Calculated properties

Compound  Case  Method  Remark  Result
a-InGaZnO₄ model prepared by cooling at 3 K/ps  O atom (neighbours In at 2.05 Å (which has 5 O), In at 2.06 Å (4 O), In at 2.17 Å (5 O); 3.0 Å from the defect) at an O vacancy (charge +2; the missing O was bonded to 2 In, 1 Ga and 1 Zn; nearest metals In at 2.4 Å, In at 2.5 Å, Zn at 2.5 Å, Ga at 2.9 Å and Ga at 3.4 Å)  LAK with a full core hole on r2SCAN geometries  such values missed their lab check; a learned potential made the glass  shift of the onset of the O K-edge absorption (relative to the same atom without the defect) -0.70 eV; shift of the centroid of the O K-edge absorption (relative to the same atom without the defect) -0.01 eV
amorphous In-Ga-Zn oxide (In:Ga:Zn = 2:1:1)  O atom (of a hydroxyl; neighbours In at 2.18 Å (which has 5 O), In at 2.28 Å (6 O), In at 2.38 Å (5 O); H at 0.977 Å; 0.98 Å from the defect) at interstitial H (charge +1; as a hydroxyl; nearest metals In at 2.6 Å, Ga at 2.6 Å, In at 2.7 Å, Ga at 2.8 Å and In at 2.8 Å)  r2SCAN with half a core hole  such values missed their lab check; a learned potential made the glass  shift of the onset of the O K-edge absorption (relative to the same atom without the defect) 2.47 eV; shift of the centroid of the O K-edge absorption (relative to the same atom without the defect) 1.56 eV
amorphous indium zinc oxide with an atomic In:Zn ratio of 1:1  O atom (of a hydroxyl; neighbours Zn at 1.97 Å (which has 4 O), Zn at 2.06 Å (4 O), Zn at 2.46 Å (5 O); H at 1.024 Å; 1.02 Å from the defect) at interstitial H (charge +1; as a hydroxyl; nearest metals Zn at 2.2 Å, Zn at 2.3 Å, In at 2.4 Å, Zn at 2.8 Å and In at 2.9 Å)  r2SCAN with a full core hole  such values missed their lab check; a learned potential made the glass  shift of the onset of the O K-edge absorption (relative to the same atom without the defect) 1.26 eV; shift of the centroid of the O K-edge absorption (relative to the same atom without the defect) 1.03 eV
a-In₂O₃  O atom (neighbours In at 2.04 Å (which has 5 O), In at 2.24 Å (5 O), In at 2.26 Å (6 O), In at 2.29 Å (7 O); 2.7 Å from the defect) at an O vacancy (charge 0; the missing O was bonded to 4 In; nearest metals In at 1.6 Å, In at 1.8 Å, In at 2.4 Å, In at 2.5 Å and In at 3.7 Å)  r2SCAN with a full core hole  such values missed their lab check; a learned potential made the glass  shift of the onset of the O K-edge absorption (relative to the same atom without the defect) -0.21 eV; shift of the centroid of the O K-edge absorption (relative to the same atom without the defect) 0.19 eV
amorphous indium gallium zinc oxide with an atomic ratio of In:Ga:Zn = 4:1:1  O atom (neighbours Ga at 1.87 Å (which has 5 O), In at 2.10 Å (6 O), In at 2.10 Å (5 O); 2.39 Å from the defect) at an O vacancy (charge +2; the missing O was bonded to 3 In and 1 Zn; nearest metals In at 2.4 Å, In at 2.4 Å, In at 2.5 Å, Zn at 2.5 Å and Zn at 3.2 Å)  r2SCAN with half a core hole  such values missed their lab check; a learned potential made the glass  shift of the onset of the O K-edge absorption (relative to the same atom without the defect) -0.24 eV; shift of the centroid of the O K-edge absorption (relative to the same atom without the defect) 0.15 eV
amorphous In-Ga-Zn oxide (In:Ga:Zn = 3:1:1)  O atom (of a hydroxyl; neighbours Zn at 1.97 Å (which has 4 O), In at 2.20 Å (6 O); H at 0.988 Å; 0.99 Å from the defect) at interstitial H (charge +1; as a hydroxyl; nearest metals Zn at 2.4 Å, In at 2.6 Å, Ga at 2.7 Å, In at 3.1 Å and In at 3.1 Å)  r2SCAN with half a core hole  such values missed their lab check; a learned potential made the glass  shift of the onset of the O K-edge absorption (relative to the same atom without the defect) 1.08 eV; shift of the centroid of the O K-edge absorption (relative to the same atom without the defect) 1.20 eV
amorphous In-Ga oxide (In:Ga = 1:1)  O atom (neighbours In at 2.19 Å (which has 4 O), In at 2.20 Å (5 O), In at 2.21 Å (6 O), In at 2.24 Å (5 O); 2.76 Å from the defect) at an O vacancy (charge 0; the missing O was bonded to 2 In and 1 Ga; nearest metals Ga at 1.7 Å, In at 1.9 Å, In at 2.0 Å, Ga at 3.7 Å and In at 3.7 Å)  r2SCAN with a full core hole  such values missed their lab check; a learned potential made the glass; the structure isn't a minimum in HSE06  shift of the onset of the O K-edge absorption (relative to the same atom without the defect) -0.44 eV; shift of the centroid of the O K-edge absorption (relative to the same atom without the defect) -0.06 eV
amorphous indium gallium zinc oxide with an atomic ratio of In:Ga:Zn = 1:2:1  O atom (neighbours Zn at 1.87 Å (which has 3 O), Ga at 1.88 Å (5 O), Zn at 2.09 Å (4 O), In at 2.36 Å (6 O); 2.41 Å from the defect) at an O vacancy (charge +2; the missing O was bonded to 1 Ga and 3 Zn; nearest metals Zn at 2.2 Å, Zn at 2.4 Å, Ga at 2.7 Å, Zn at 2.9 Å and In at 3.5 Å)  r2SCAN with half a core hole  such values missed their lab check; a learned potential made the glass  shift of the onset of the O K-edge absorption (relative to the same atom without the defect) 0.20 eV; shift of the centroid of the O K-edge absorption (relative to the same atom without the defect) -0.28 eV
amorphous indium gallium zinc oxide with an atomic ratio of In:Ga:Zn = 4:2:3  O atom (neighbours Ga at 1.94 Å (which has 5 O), Zn at 1.96 Å (4 O), In at 2.21 Å (6 O), In at 2.25 Å (5 O); 2.45 Å from the defect) at an O vacancy (charge 0; the missing O was bonded to 3 In and 1 Zn; nearest metals In at 1.9 Å, In at 2.2 Å, Zn at 2.3 Å, In at 2.3 Å and Zn at 3.2 Å)  r2SCAN with a full core hole  such values missed their lab check; a learned potential made the glass; it may ionize in a larger cell  shift of the onset of the O K-edge absorption (relative to the same atom without the defect) -0.21 eV; shift of the centroid of the O K-edge absorption (relative to the same atom without the defect) -0.01 eV
amorphous indium zinc oxide with an atomic In:Zn ratio of 1:3  O atom (of those within 4 Å) whose 1s level changes most at an O vacancy (charge +2)  r2SCAN with a full core hole  such values missed their lab check; a learned potential made the glass; some sites include a lasting rearrangement of the glass  shift of the onset of the O K-edge absorption (relative to the same atom without the defect, mean over the 4 sites where it's bonded to 2 In and 2 Zn) -0.18 eV; shift of the onset of the O K-edge absorption (relative to the same atom without the defect, mean over the 6 sites where it's bonded to 1 In and 3 Zn) 0.12 eV; shift of the onset of the O K-edge absorption (relative to the same atom without the defect, mean over the 3 sites where it's bonded to 4 Zn) -0.47 eV; shift of the centroid of the O K-edge absorption (relative to the same atom without the defect, mean over 16 sites) -0.05 eV; shift of the centroid of the O K-edge absorption (relative to the same atom without the defect, lowest of 16 sites) -0.39 eV; shift of the centroid of the O K-edge absorption (relative to the same atom without the defect, highest of 16 sites) 0.33 eV
amorphous Ga2O3  O atom (neighbours Ga at 1.82 Å (which has 4 O), Ga at 1.89 Å (4 O), Ga at 2.11 Å (5 O); 2.31 Å from the defect) at an O vacancy (charge +2; the missing O was bonded to 4 Ga; nearest metals Ga at 2.1 Å, Ga at 2.2 Å, Ga at 2.3 Å, Ga at 2.4 Å and Ga at 3.3 Å)  LAK with a full core hole on r2SCAN geometries  such values missed their lab check; a learned potential made the glass  shift of the onset of the O K-edge absorption (relative to the same atom without the defect) 0.10 eV; shift of the centroid of the O K-edge absorption (relative to the same atom without the defect) -0.54 eV
amorphous indium gallium zinc oxide with an atomic ratio of In:Ga:Zn = 5:1:6  O atom (neighbours Zn at 1.91 Å (which has 4 O), Zn at 1.98 Å (4 O), In at 2.10 Å (4 O); 1.74 Å from the defect) at an O vacancy (charge +2; the missing O was bonded to 2 In and 2 Zn; nearest metals In at 2.2 Å, Zn at 2.2 Å, Zn at 2.2 Å, In at 2.3 Å and Zn at 3.6 Å)  r2SCAN with a full core hole  such values missed their lab check; a learned potential made the glass; includes a lasting rearrangement of the glass  shift of the onset of the O K-edge absorption (relative to the same atom without the defect) -0.27 eV; shift of the centroid of the O K-edge absorption (relative to the same atom without the defect) -0.41 eV
amorphous In-Ga-Zn oxide (In:Ga:Zn = 1:3:6)  O atom (of a hydroxyl; neighbours Zn at 1.97 Å (which has 4 O), In at 2.14 Å (5 O); H at 0.970 Å; 0.97 Å from the defect) at interstitial H (charge +1; as a hydroxyl; nearest metals Zn at 2.5 Å, Zn at 2.5 Å, In at 2.7 Å, Ga at 2.9 Å and Zn at 3.0 Å)  r2SCAN with a full core hole  such values missed their lab check; a learned potential made the glass; the structure isn't a minimum in HSE06  shift of the onset of the O K-edge absorption (relative to the same atom without the defect) 2.04 eV; shift of the centroid of the O K-edge absorption (relative to the same atom without the defect) 0.85 eV
amorphous In-Ga-Zn oxide (In:Ga:Zn = 10:1:1)  O atom (of a hydroxyl; neighbours In at 2.13 Å (which has 6 O), In at 2.25 Å (6 O), In at 2.34 Å (6 O); H at 1.008 Å; 1.01 Å from the defect) at interstitial H (charge +1; as a hydroxyl; nearest metals Zn at 2.2 Å, In at 2.6 Å, In at 2.7 Å, In at 2.8 Å and In at 2.9 Å)  LAK with a full core hole on r2SCAN geometries  such values missed their lab check; a learned potential made the glass  shift of the onset of the O K-edge absorption (relative to the same atom without the defect) 2.04 eV; shift of the centroid of the O K-edge absorption (relative to the same atom without the defect) 1.36 eV
amorphous indium gallium zinc oxide with an atomic ratio of In:Ga:Zn = 5:1:3  O atom (neighbours Ga at 1.89 Å (which has 4 O), Zn at 2.02 Å (4 O), In at 2.24 Å (6 O), In at 2.42 Å (5 O); 2.7 Å from the defect) at an O vacancy (charge 0; the missing O was bonded to 4 In; nearest metals In at 1.7 Å, In at 1.9 Å, In at 2.1 Å, In at 2.6 Å and Zn at 3.2 Å)  r2SCAN with half a core hole  such values missed their lab check; a learned potential made the glass; it may ionize in a larger cell  shift of the onset of the O K-edge absorption (relative to the same atom without the defect) -0.09 eV; shift of the centroid of the O K-edge absorption (relative to the same atom without the defect) -0.54 eV
amorphous indium gallium zinc oxide with an atomic ratio of In:Ga:Zn = 1:3:2  O atom (of those within 4 Å) whose 1s level changes most at an O vacancy (charge 0)  r2SCAN with a full core hole  such values missed their lab check; a learned potential made the glass  shift of the onset of the O K-edge absorption (relative to the same atom without the defect, highest of 16 sites) 0.40 eV; scatter (1σ) of the shift of the onset of the O K-edge absorption (over 16 sites) 0.35 eV; shift of the onset of the O K-edge absorption (relative to the same atom without the defect, mean over the 4 sites where it's bonded to 2 Ga and 1 Zn) 0.02 eV; shift of the onset of the O K-edge absorption (relative to the same atom without the defect, mean over the 3 sites where it's bonded to 1 Ga and 3 Zn) -0.05 eV; shift of the onset of the O K-edge absorption (relative to the same atom without the defect, mean over the 3 sites where it's bonded to 1 In and 2 Ga) -0.40 eV; shift of the onset of the O K-edge absorption (relative to the same atom without the defect, mean over the 3 sites where it's bonded to 1 In, 2 Ga and 1 Zn) -0.52 eV
amorphous indium gallium zinc oxide with an atomic ratio of In:Ga:Zn = 1:1:4  O atom (of those within 4 Å) whose 1s level changes most at an O vacancy (charge +2)  r2SCAN with a full core hole  such values missed their lab check; a learned potential made the glass; some sites include a lasting rearrangement of the glass  shift of the onset of the O K-edge absorption (relative to the same atom without the defect, mean over 16 sites) -0.19 eV; shift of the onset of the O K-edge absorption (relative to the same atom without the defect, lowest of 16 sites) -0.99 eV; shift of the onset of the O K-edge absorption (relative to the same atom without the defect, highest of 16 sites) 0.48 eV; scatter (1σ) of the shift of the onset of the O K-edge absorption (over 16 sites) 0.44 eV; shift of the onset of the O K-edge absorption (relative to the same atom without the defect, mean over the 4 sites where it's bonded to 1 In, 1 Ga and 1 Zn) -0.32 eV; shift of the onset of the O K-edge absorption (relative to the same atom without the defect, mean over the 3 sites where it's bonded to 4 Zn) -0.08 eV
amorphous indium gallium oxide with an atomic In:Ga ratio of 3:1  O atom (of a hydroxyl; neighbours Ga at 1.93 Å (which has 4 O), In at 2.23 Å (6 O); H at 0.980 Å; 0.98 Å from the defect) at interstitial H (charge +1; as a hydroxyl; nearest metals Ga at 2.5 Å, In at 2.7 Å, Ga at 2.9 Å, Ga at 3.2 Å and In at 3.2 Å)  r2SCAN with a full core hole  such values missed their lab check; a learned potential made the glass  shift of the onset of the O K-edge absorption (relative to the same atom without the defect) 2.18 eV; shift of the centroid of the O K-edge absorption (relative to the same atom without the defect) 0.89 eV
amorphous In-Ga-Zn oxide (In:Ga:Zn = 1:1:2)  O atom (of a hydroxyl; neighbours Ga at 1.91 Å (which has 4 O), Zn at 2.00 Å (4 O); H at 0.968 Å; 0.97 Å from the defect) at interstitial H (charge +1; as a hydroxyl; nearest metals Ga at 2.4 Å, Zn at 2.5 Å, Ga at 3.2 Å, In at 3.3 Å and In at 3.6 Å)  r2SCAN with half a core hole  such values missed their lab check; a learned potential made the glass  shift of the onset of the O K-edge absorption (relative to the same atom without the defect) 2.54 eV; shift of the centroid of the O K-edge absorption (relative to the same atom without the defect) 1.46 eV